Compound  Space group  Case  Method  Result
CuPt-ordered InGaAs₂(11-20) slab  R3m  film thickness 10.4 Å  DFT (PBE)  electron affinity 4.08 eV
WMoO6  Pm  Ta substituting for W, 1 in 4  r2SCAN meta-GGA  net spin moment of the cell 1 μB; largest spin moment on one atom 0.618 μB